Simulation summary

HSE06 gives SrPt2Al9 in P6/mmm a bulk modulus B of 90 GPa.
PBEsol predicts that In₆PSb₂As₃ in C2 has an aggregate compressional wave velocity VP of 3.915 km/s, a vt (polycrystal) of 2.109 km/s and a ΘD (elastic) of 226.4 K.
r2SCAN gives CaZnGe₂ in R-3m an E_form of -0.2 eV/atom.
MS0 gives MoCo2 in Fd-3m an E_form of 0.0 eV/atom.
PET-OMAD-S (machine-learned potential) gives LaLuPS in R3m (remark: without LO-TO splitting) a highest-frequency Γ mode without LO–TO splitting of 277 cm⁻¹.
PBEsol gives Zn₅S₂SeTe₂ in R3m (uniaxial strain ∥ [1-100]: +1.5%) an average volume per atom of 23 A^3/atom.
HSE06 predicts that KInO₂ in P6₃/mmc (remark: doubtful) has a mh* (harmonic average over directions) of 1.636 m0.
r2SCAN predicts that NaI₂ in C2/m has an average volume per atom of 40 A^3/atom.
PBEsol gives CsLaSeTe in R3m a calculated direct band gap of 2.002 eV.
PBEsol+SOC gives SrCoS2O8 in C2/m (on the lattice of BaCoS2O8) a net magnetization of 0.2 μB per atom.
AM05 gives Ni3FeAl4 in P4/mmm (remark: doubtful: it includes the strain energy of another functional's geometry) an E_form of -0.6 eV/atom.
r2SCAN predicts that BaPtZnAl₂ in I4mm has a room-temperature resistivity of 42 μΩ cm.
r2SCAN predicts that Li2MgTiSe4 in P2/m (remark: without LO-TO splitting) has a highest-frequency Γ mode without LO–TO splitting of 324 cm⁻¹.
PBEsol predicts that GaAlNP in Pmc21 has an average volume per atom of 15 A^3/atom.
MACE-MPA-0 (machine-learned potential) predicts that PbCO2Cl in C2/m (+2% biaxial strain in the (010) plane, other dimensions held) has a strain energy of 1.584 meV/atom and an avg. in-plane stress (+ = tension) of 0.629 GPa.
r2SCAN+rVV10 gives Ti₃Se₂ in I4/mmm an E_form of -1.1 eV/atom.